Computed values

We ran PBEsol on the (10-10) face of hexagonal HfPdAs (space group P-62m, hexagonal) (d_slab = 23.0 Å) and found that its surface energy γ is 1.75 J/m^2.
We ran r2SCAN on the (101) face of tetragonal WCo3Al2 (space group P4/mmm, tetragonal) (d_slab = 7.9 Å) (remark: doubtful: the cells may be in different spin or electronic states, so their differences needn't come from the stated change) and found that its surface energy γ is 3.07 J/m^2.
When the (10-10) face of hexagonal ScTiIr (space group P-62m, hexagonal) (d_slab = 9.4 Å) is calculated with vdW-DF3-opt1 (remark: doubtful: it includes the strain energy of another functional's geometry), the surface energy γ is 2.25 J/m^2.
We ran PET-OMAD-S (machine-learned potential) on the (101) face of tetragonal Mg3IrAu2 (space group P4/mmm, tetragonal) (d_slab = 15.0 Å) and found that its surface energy γ is 1.43 J/m^2.
When the (001) face of monoclinic TiMnO4 (space group P2/c, monoclinic) (d_slab = 7.3 Å) is calculated with LDA+U+SOC (remark: not the ground state; doubtful: it includes the strain energy of another functional's geometry), the surface energy γ is 1.90 J/m^2.
When the (110) surface of HfPt2Au (space group P4/mmm) (7.3 Å film) is calculated with MACE-MPA-0 (machine-learned potential), the surface energy γ is 1.14 J/m^2.
When the (100) face of monoclinic Ru2Rh3Pt4 (space group C2/m, monoclinic) (d_slab = 16.4 Å) is calculated with r2SCAN+SOC (remark: doubtful: it includes the strain energy of another functional's geometry), the surface energy γ is 2.90 J/m^2.
We ran PBEsol on the (10-10) face of hexagonal LaPtPdIn (space group P63mc, hexagonal) (d_slab = 4.0 Å) and found that its surface energy γ is 1.43 J/m^2.
We ran r2SCAN on the (101) face of tetragonal Sn4SbAs2 (space group I-42m, tetragonal) (d_slab = 15.7 Å) and found that its surface energy γ is 0.45 J/m^2.
When the (110) surface of Y5Bi4Te (space group I4/m) (13.9 Å film) is calculated with HSE06 (remark: doubtful: it includes the strain energy of another functional's geometry), the surface energy γ is 0.83 J/m^2.
When the (001) surface of BaMgAg (space group Pnma) (4.5 Å film) is calculated with rev-vdW-DF2 (remark: doubtful: it includes the strain energy of another functional's geometry), the surface energy γ is 0.55 J/m^2.
We ran PBEsol on the (110) face of cubic MoMn2Ga (space group Fm-3m, cubic) (d_slab = 4.1 Å) (remark: doubtful) and found that its surface energy γ is 2.30 J/m^2.
When the (11-20) face of trigonal CoPt2Ni3 (space group P3m1, trigonal) (d_slab = 6.6 Å) is calculated with r2SCAN, the surface energy γ is 2.09 J/m^2.
We ran r2SCAN on the (101) surface of MnCo5 (space group P4/mmm) (11.9 Å film) (remark: doubtful: it includes the strain energy of another functional's geometry) and found that its surface energy γ is 2.42 J/m^2.
We ran r2SCAN on the (100) surface of AgVF6 (space group C2/m) (11.8 Å film) (remark: doubtful: it includes the strain energy of another functional's geometry) and found that its surface energy γ is 0.13 J/m^2.
We ran MS0 on the (11-20) face of rhombohedral ordered Mg0.2Cd0.8S0.6Se0.4 (space group R3m, rhombohedral) (d_slab = 8.3 Å) (remark: doubtful: it includes the strain energy of another functional's geometry) and found that its surface energy γ is 0.38 J/m^2.
We ran MACE-MPA-0 (machine-learned potential) on the (001) face of monoclinic BTO (space group C2/c, monoclinic) (d_slab = 11.9 Å) and found that its surface energy γ is 0.50 J/m^2.
We ran r2SCAN+rVV10 on the (001) surface of CrAl8 (space group I4/mmm) (3.9 Å film) and found that its surface energy γ is 1.40 J/m^2.
When the (11-20) face of hexagonal LiBa2CuP2 (space group P-6m2, hexagonal) (d_slab = 6.4 Å) is calculated with HSE06, the surface energy γ is 0.76 J/m^2.
We ran Stillinger-Weber (force field) on the (010) face of orthorhombic Cd2ZnSe3 (space group Imm2, orthorhombic) (d_slab = 6.3 Å) and found that its surface energy γ is 0.81 J/m^2.
We ran PBEsol on the (11-20) surface of UCu2As2 (space group P-3m1) (6.0 Å film) and found that its surface energy γ is 1.23 J/m^2.
When the (010) face of orthorhombic Ag2AsS3 (space group Imm2, orthorhombic) (d_slab = 5.7 Å) is calculated with PET-OMAD-S (machine-learned potential), the surface energy γ is 0.24 J/m^2.
When the (110) face of tetragonal Cr4Al (space group I4/m, tetragonal) (d_slab = 13.6 Å) is calculated with HSE03 (remark: doubtful: it includes the strain energy of another functional's geometry), the surface energy γ is 3.66 J/m^2.
We ran r2SCAN+SOC on the (11-20) surface of HfTaSi2C4 (space group P3m1) (6.5 Å film) (remark: doubtful: it includes the strain energy of another functional's geometry) and found that its surface energy γ is 1.78 J/m^2.